Computed values

- SrMg2Ga2N4 (Cm): r²SCAN ε_inf 5.48, wavenumber of the softest optical phonon 88 cm⁻¹, highest Γ-point phonon frequency including LO–TO splitting 737 cm⁻¹, vibrational frequency of strontium moving in phase with its own copies 129 cm⁻¹
- Hg(SCN)Cl (Pnma): r²SCAN ε_inf 3.80
- lutetium tungstate (Pbcn): r²SCAN ε_inf 2.75, lowest zone-center optical phonon frequency 30 cm⁻¹, highest Γ-point phonon frequency including LO–TO splitting 1022 cm⁻¹
- Na2TiWO6 (P31c): HSE06 ε_inf 3.65, lowest zone-center optical phonon frequency 42 cm⁻¹, highest Γ-point phonon frequency including LO–TO splitting 840 cm⁻¹
- Ge2SiC3 (Cmc21): r²SCAN ε_inf 7.27, lowest zone-center optical phonon frequency 177 cm⁻¹, highest Γ-point phonon frequency including LO–TO splitting 889 cm⁻¹, dielectric factor 1/ε∞ − 1/ε0 in the Fröhlich coupling 0.0414
- LiNbWO6 (R3): HSE06 ε_inf 4.65, lowest zone-center optical phonon frequency 124 cm⁻¹, highest Γ-point phonon frequency including LO–TO splitting 1016 cm⁻¹
- LaCuGeTe2Se (Cmcm): r²SCAN ε_inf 14.70
- Ba2ZrTiO6 (Fm-3m): r²SCAN ε_inf 5.13, wavenumber of the softest optical phonon 120 cm⁻¹, highest Γ-point phonon frequency including LO–TO splitting 779 cm⁻¹, maximum principal refractive index n_max 2.26, largest principal Born effective charge of Zr 6.61 e
- simmonsite (Na2LiAlF6): r²SCAN ε_inf 1.90, wavenumber of the softest optical phonon 95 cm⁻¹, highest Γ-point phonon frequency including LO–TO splitting 699 cm⁻¹, dielectric factor 1/ε∞ − 1/ε0 in the Fröhlich coupling 0.381
- La2AlO3N (I4mm): r²SCAN ε_inf 5.42, lowest zone-center optical phonon frequency 110 cm⁻¹, highest Γ-point phonon frequency including LO–TO splitting 686 cm⁻¹
- aluminum orthovanadate (P3_121): r²SCAN ε_inf 2.92, lowest zone-center optical phonon frequency 29 cm⁻¹, highest Γ-point phonon frequency including LO–TO splitting 1052 cm⁻¹
- Rb2ZrS4 (Pbca): r²SCAN ε_inf 4.41
- MgCd(SeCN)4 (P-1): r²SCAN ε_inf 3.62, lowest zone-center optical phonon frequency 37 cm⁻¹, highest Γ-point phonon frequency including LO–TO splitting 2199 cm⁻¹
- Be(SCN)2 (C2): LDA ε_inf 3.55, lowest zone-center optical phonon frequency 81 cm⁻¹, highest Γ-point phonon frequency including LO–TO splitting 2220 cm⁻¹, total hyperbolic bandwidth 222 cm⁻¹, lowest IR-active phonon frequency 423 cm⁻¹
- LiNd3SiSe4S3 (P6_3): r²SCAN ε_inf 7.06
- NaAsS2 (P21/c): r²SCAN ε_inf 5.63